Computed values

conversion of adsorbed Ir(acac)3 into adsorbed Ir(CH₃C(O)CC(CH₃)O)(acac)2 plus adsorbed H on Ir(211) covered beforehand with 1.1 acac per nm², 1.82 nm² cell, acac: acetylacetonate; harmonic transition-state theory on r2SCAN+rVV10//rev-vdW-DF2 (remark: the same calculation in rev-vdW-DF2 missed its lab check on clean surfaces' barriers; any barrier to entering the layer is left out; may be too fast, as any rise to the separated fragments isn't counted); log10 of the reactive sticking coefficient at 300 °C, neglecting site blocking by the layer: 0.0
AlCl₃* → AlCl₂* + Cl* over Al-terminated RuAl(100) in the presence of 11.2 CO per nm², cell cross-section 1.07 nm^2; harmonic transition-state theory on rev-vdW-DF2 (remark: this method missed its lab check on clean surfaces' barriers; the saddle has no imaginary mode on a rigid slab; the layer rearranges into a higher form than its reference, and a lower one may exist; may be too fast, as any rise to the separated fragments isn't counted); log10 of the reactive sticking coefficient at 300 °C, neglecting site blocking by the layer: -16.9
AlCl₃(ads) → AlCl₂(ads) + Cl(ads) on Me-amd-precovered (2.5 nm⁻²) Al/Sc-terminated Al₃Sc(111), 2.03 nm² cell, Me-amd: N,N'-dimethylacetamidinate; harmonic transition-state theory on rev-vdW-DF2 (remark: this method missed its lab check on clean surfaces' barriers; the saddle has no imaginary mode on a rigid slab; the layer rearranges into a higher form than its reference, and a lower one may exist; may be too fast, as any rise to the separated fragments isn't counted); log10 of the reactive sticking coefficient at 300 °C, neglecting site blocking by the layer: 0.0
reaction Ru(Me-amd)2(CO)2* → Ru(Me-amd)(CO)2* + Me-amd* on Ru(0001) precovered with 4.4 C2H5 per nm², 1.59 nm² cell, Me-amd: N,N'-dimethylacetamidinate; harmonic transition-state theory on RPBE//rev-vdW-DF2 (remark: the layer rearranges into a higher form than its reference, and a lower one may exist; the search may have missed a lower arrangement of the layer; DFT didn't follow the whole path; may be too fast, as any rise to the separated fragments isn't counted); log10 of the reactive sticking coefficient at 300 °C, neglecting site blocking by the layer: -38.4
elementary step TiBr₄* → TiBr₃* + Br* on the Al-terminated (110) surface of Al₃Ti at a preadsorbed Al coverage of 17.1 nm⁻², cell cross-section 1.4 nm^2; harmonic transition-state theory on RPBE//rev-vdW-DF2 (remark: DFT didn't follow the whole path; may be too fast, as any rise to the separated fragments isn't counted); log10 of the reactive sticking probability at 300 °C: -6.9
reaction RhCp(CO)2* → Rh(cyclo[CCHCHCHCH])(CO)2* + H* on Rh(211) precovered with 7.9 NH per nm², cell cross-section 1.78 nm^2; harmonic transition-state theory on rev-vdW-DF2 (remark: this method missed its lab check on clean surfaces' barriers; the barrier may be too low, as DFT didn't follow the whole path; DFT didn't follow the whole path; the saddle is mainly another motion than the bond's breaking; may be too fast, as any rise to the separated fragments isn't counted); log10 of the reactive sticking coefficient at 300 °C, neglecting site blocking by the layer: 0.0
the reaction AlI3* → AlI2* + I* on Al/Ni-terminated NiAl(110) precovered with 3.2 CH2CHCH2 per nm², 0.94 nm² cell; harmonic transition-state theory on optB88-vdW//rev-vdW-DF2 (remark: the same calculation in rev-vdW-DF2 missed its lab check on clean surfaces' barriers; the surface itself rearranges; may be too fast, as any rise to the separated fragments isn't counted); log10 of the reactive sticking coefficient at 300 °C, neglecting site blocking by the layer: 0.0
reaction Co(iPr-dad)2* → Co(CH3CH(CH3)NCHCNCH(CH3)CH3)(iPr-dad)* + H* on Co/Si-terminated CoSi(100) precovered with 3.8 I per nm², 1.56 nm² cell, iPr-dad: 1,4-diisopropyl-1,4-diazabutadiene; harmonic transition-state theory on rev-vdW-DF2 (remark: this method missed its lab check on clean surfaces' barriers; the search may have missed a lower arrangement of the layer; any barrier to entering the layer is left out; may be too fast, as any rise to the separated fragments isn't counted); log10 of the reactive sticking coefficient at 300 °C, neglecting site blocking by the layer: 0.0
surface reaction (CH₃)₃CNH₂(ads) → (CH₃)₃CNH(ads) + H(ads) on Cp-covered Mo(110) (2.3 Cp nm⁻²), cell cross-section 1.75 nm^2; harmonic transition-state theory on optB88-vdW//rev-vdW-DF2 (remark: the same calculation in rev-vdW-DF2 missed its lab check on clean surfaces' barriers; any barrier to entering the layer is left out; may be too fast, as any rise to the separated fragments isn't counted); log10 of the reactive sticking coefficient at 300 °C, neglecting site blocking by the layer: -0.4
the reaction Co(EtCp)2* → Co(cyclo[C(CHCH3)CHCHCHCH])(EtCp)* + H* on Si-terminated CoSi2(111) precovered with 4.0 CH3 per nm², 1.49 nm² cell; harmonic transition-state theory on rev-vdW-DF2 (remark: this method missed its lab check on clean surfaces' barriers; any barrier to entering the layer is left out; may be too fast, as any rise to the separated fragments isn't counted); log10 of the reactive sticking coefficient at 300 °C, neglecting site blocking by the layer: -4.0
the reaction Si2H6* → SiH3SiH2* + H* on Si-terminated PtSi(011) (axes b < a < c) precovered with 15.8 Si per nm², 1.58 nm² cell; harmonic transition-state theory on RPBE//rev-vdW-DF2 (remark: the search may have missed a lower arrangement of the layer); log10 of the reactive sticking probability at 300 °C: -11.3
reaction Ti(CH3)Cl3* → TiCl3* + CH3* on Al-terminated γ-TiAl(110) precovered with 3.7 CH3CH(CH2)CH3 per nm², cell cross-section 1.37 nm^2; harmonic transition-state theory on r2SCAN+rVV10//rev-vdW-DF2 (remark: the same calculation in rev-vdW-DF2 missed its lab check on clean surfaces' barriers; the saddle has no imaginary mode on a rigid slab; the layer rearranges into a higher form than its reference, and a lower one may exist; may include a further rebuilding of the surface; any barrier to entering the layer is left out; the slab's lower magnetic state isn't used; may be too fast, as any rise to the separated fragments isn't counted); log10 of the reactive sticking coefficient at 300 °C, neglecting site blocking by the layer: -8.5
reaction Cu(P(CH3)3)(Cp)* → Cu(P(CH3)3)* + (Cp)* on Al-terminated θ-CuAl2(001) precovered with 3.3 (Cp) per nm², cell cross-section 1.83 nm^2; harmonic transition-state theory on RPBE//rev-vdW-DF2 (remark: the barrier may be far too high, as the path may not begin at the reactant's lowest pose; the surface itself rearranges; the layer rearranges into a higher form than its reference, and a lower one may exist; the search may have missed a lower arrangement of the layer; any barrier to entering the layer is left out; may be too fast, as any rise to the separated fragments isn't counted); log10 of the reactive sticking coefficient at 300 °C, neglecting site blocking by the layer: -27.7
SiH₂Cl₂* → SiHCl₂* + H* over Si-terminated NiSi₂(111) in the presence of 5.2 CH₂CHCH₂ per nm², cell cross-section 1.15 nm^2; harmonic transition-state theory on RPBE//rev-vdW-DF2 (remark: the layer has a lower arrangement that the search missed; the barrier may be too high, as the path starts above the reactants' lowest state; the surface itself rearranges; the layer rearranges into a higher form than its reference, and a lower one may exist; the search may have missed a lower arrangement of the layer); log10 of the reactive sticking coefficient at 300 °C, neglecting site blocking by the layer: -30.3
elementary step MoCl₅* → MoCl₄* + Cl* on the Si termination of Mo₃Si(110) at 14.8 nm⁻² H precoverage, cell cross-section 1.35 nm^2; harmonic transition-state theory on RPBE//rev-vdW-DF2 (remark: the layer rearranges into a higher form than its reference, and a lower one may exist; a lower path, on which other bonds change too, may exist; any barrier to entering the layer is left out; may be too fast, as any rise to the separated fragments isn't counted); log10 of the reactive sticking coefficient at 300 °C, neglecting site blocking by the layer: 0.0
elementary step Si₂H₆* → SiH₃SiH₂* + H* on the Si termination of NbSi₂(101̄2) at 16.3 nm⁻² F precoverage, cell cross-section 1.53 nm^2; harmonic transition-state theory on RPBE//rev-vdW-DF2 (remark: the layer has a lower arrangement that the search missed; the surface itself rearranges; the layer rearranges into a higher form than its reference, and a lower one may exist; may include a further rebuilding of the surface); log10 of the reactive sticking coefficient at 300 °C, neglecting site blocking by the layer: -21.6
SiBrI₃* dissociation into SiI₃* and Br* on the Si-terminated C49-TiSi₂(021) surface (a < c < b); harmonic transition-state theory on RPBE//rev-vdW-DF2 (remark: a lower path, on which other bonds change too, may exist; further bonds break past the saddle); log10 of the reactive sticking probability at 300 °C: -12.9
WO₂Cl₂* → WO₂Cl* + Cl* on the Si-terminated tetragonal WSi₂(112) surface with 4.8 CH₃/nm² preadsorbed, cell cross-section 1.24 nm^2; harmonic transition-state theory on optB88-vdW//rev-vdW-DF2 (remark: the same calculation in rev-vdW-DF2 missed its lab check on clean surfaces' barriers; the barrier may be far too high, as the path may not begin at the reactant's lowest pose; the saddle has no imaginary mode on a rigid slab; the surface itself rearranges; the layer rearranges into a higher form than its reference, and a lower one may exist; may be too fast, as any rise to the separated fragments isn't counted); log10 of the reactive sticking coefficient at 300 °C, neglecting site blocking by the layer: -4.2
reaction NiCp2* → Ni(Cp)* + (Cp)* on Ni/Si-terminated NiSi(111) precovered with 5.2 Cl per nm², cell cross-section 1.54 nm^2; harmonic transition-state theory on RPBE//rev-vdW-DF2 (remark: the layer rearranges into a higher form than its reference, and a lower one may exist; the search may have missed a lower arrangement of the layer; any barrier to entering the layer is left out; DFT didn't follow the whole path; may be too fast, as any rise to the separated fragments isn't counted); log10 of the reactive sticking coefficient at 300 °C, neglecting site blocking by the layer: -31.8
reaction NiCp(NO)* → Ni(NO)* + (Cp)* on Ni-terminated δ-Ni2Si(100) (axes b < a < c) precovered with 2.9 N(CH3)2 per nm², cell cross-section 1.05 nm^2; harmonic transition-state theory on optB88-vdW//rev-vdW-DF2 (remark: the same calculation in rev-vdW-DF2 missed its lab check on clean surfaces' barriers; the barrier may be too high, as the path starts above the reactants' lowest state; the layer rearranges into a higher form than its reference, and a lower one may exist; a lower path, on which other bonds change too, may exist; may be too fast, as any rise to the separated fragments isn't counted); log10 of the reactive sticking coefficient at 300 °C, neglecting site blocking by the layer: 0.0
surface reaction Al(CH₃)Cl₂(ads) → Al(CH₃)Cl(ads) + Cl(ads) on CoAl(110) (Al/Co termination, Al precoverage 13.2 nm⁻²), cell cross-section 0.91 nm^2; harmonic transition-state theory on RPBE//rev-vdW-DF2 (remark: the saddle has no imaginary mode on a rigid slab; may be too fast, as any rise to the separated fragments isn't counted; a reactant or product has no intact minimum; further bonds break past the saddle); log10 of the reactive sticking probability at 300 °C: 0.0
the reaction Si2H6* → SiH3SiH2* + H* on Si-terminated TaSi2(10-12) precovered with 7.9 CH3 per nm², 1.53 nm² cell; harmonic transition-state theory on optB88-vdW//rev-vdW-DF2 (remark: the same calculation in rev-vdW-DF2 missed its lab check on clean surfaces' barriers; the layer has a lower arrangement that the search missed; the layer rearranges into a higher form than its reference, and a lower one may exist; the barrier may be too low, as DFT didn't follow the whole path; any barrier to entering the layer is left out); log10 of the reactive sticking coefficient at 300 °C, neglecting site blocking by the layer: -5.4